First-principles data

## BaCoTeO6 (P312), bands: r2scan, kelvin: 600
r²SCAN+DMFT on the frontier bands at 600 K results
instantaneous local moment along one axis by DMFT on the frontier bands: 1 μB